crystal & space group & case & measured & functional & remark & result \\
\hline
Tl$_4$WO$_5$ & No. 79 & - & - & PBEsol & doubtful & reciprocal of the direction-averaged inverse hole effective mass 0.589 mₑ \\
CsRbMgH$_4$ & No. 63 & - & - & r2SCAN & - & reciprocal of the direction-averaged inverse hole effective mass 1.278 mₑ; Hill-averaged shear modulus G$_H$ 12.49 GPa; Hill-averaged Young's modulus 30.59 GPa; ν$_{VRH}$ 0.224; polycrystalline longitudinal sound velocity 3.339 km s⁻¹ \\
Bi$_2$Se$_3$ & No. 56 & - & Bi2Se3 (R-3m): hole mass = 0.25 m_e (cyclotron mass, B perpendicular to c) & r²SCAN+D3(BJ) & - & reciprocal of the direction-averaged inverse hole effective mass 0.421 mₑ \\
Ag$_2$Se & No. 63 & constrained to the Ag$_2$S lattice & unstrained Ag2Se (P212121): hole mass = 0.54 m_e & r2SCAN & doubtful & reciprocal of the direction-averaged inverse hole effective mass 0.460 mₑ \\
RbMg$_4$Bi$_3$ & No. 123 & - & - & r2SCAN & - & reciprocal of the direction-averaged inverse hole effective mass 0.462 mₑ \\
LaYO$_3$ & No. 74 & -2% isotropic strain within the (100) plane & - & PBEsol & doubtful & reciprocal of the direction-averaged inverse hole effective mass 1.081 mₑ \\
Sr$_4$SeTe$_3$ & No. 65 & +1.2% [100] uniaxial strain & - & MVS & - & reciprocal of the direction-averaged inverse hole effective mass 0.464 mₑ \\
SrSnTi$_2$O$_6$ & No. 146 & constrained to the SrSnHf$_2$O$_6$ lattice & - & v2-sregTM & - & reciprocal of the direction-averaged inverse hole effective mass 1.276 mₑ \\
BaSrTl4O4 & P2/m & - & - & LDA & - & reciprocal of the direction-averaged inverse hole effective mass 0.576 mₑ \\
LaYAl$_2$O$_6$ & No. 44 & uniaxial ε_[100] = +1.6%, ε$_⊥$ = 0 & - & r2SCAN & - & reciprocal of the direction-averaged inverse hole effective mass 1.655 mₑ; E(ε) − E(0) 2.991 meV atom⁻¹; σ$_{uniaxial}$ (tensile > 0) 6.020 GPa \\
Kr & No. 225 & P = 8 GPa & - & LDA+SOC & - & reciprocal of the direction-averaged inverse hole effective mass 0.881 mₑ \\
cubic perovskite BaTiO$_3$ & - & P = 12 GPa & - & PBEsol & doubtful & reciprocal of the direction-averaged inverse hole effective mass 1.058 mₑ \\
C$_9$H$_{10}$P$_2$ & No. 4 & - & - & r²SCAN+D3(BJ) & doubtful & reciprocal of the direction-averaged inverse hole effective mass 5.457 mₑ \\
cubic Ba1 Bi1 Na1 O6 Ti1 & F-43m & under biaxial strain of -1% in the (001) plane & - & PBEsol & doubtful & reciprocal of the direction-averaged inverse hole effective mass 1.262 mₑ \\
C7H8S & P21 & +3.6% biaxial strain in the (010) plane, other dimensions held & - & r²SCAN+D3(BJ) & doubtful & reciprocal of the direction-averaged inverse hole effective mass 5.492 mₑ \\
AgCdPS$_4$ & No. 82 & - & - & PBEsol & - & reciprocal of the direction-averaged inverse hole effective mass 0.738 mₑ \\